Calculated properties

| Crystal | Symmetry | System | Functional | Remark | net spin moment [Bohr magnetons per atom] |
|---|---|---|---|---|---|
| Cr1 Hf3 N6 Ta2 | P3m1 | - | SOGGA | - | 0.18 |
| Ag1 Cr2 Cu1 | P4/mmm | - | HSE12 | doubtful: it relaxed to a cell whose proportions differ from the given one's by over 8% | 0.00 |
| Fe1 Ge1 Mn1 Rh1 | F-43m | - | DFT-LDA | - | 1.01 |
| Ca1 Ni4 O8 | R-3m | - | DFT-LDA | - | 0.13 |
| Ga1 Pu1 | I4/mmm | - | WC | - | 2.70 |
| Ba2 Ga2 Mn1 O6 | R-3m | P = 5 GPa | hybrid DFT (HSE06) | - | 0.27 |
| MnPt4Co5 | P4/m | - | DFT-LDA | - | 1.14 |
| Co1 Ni1 Pd2 | P-6m2 | - | r2SCAN+rVV10 | - | 0.84 |